First-principles data

Compound	Space group	System	Theory	Midgap formation energy [eV]
Ag2SnTeSe2	Cmc2_1	vacant Sn site (Va_Sn), Δμ at the growth limit of lowest defect ΔH_f	r2SCAN+rVV10 with HSE06 band edges	1.26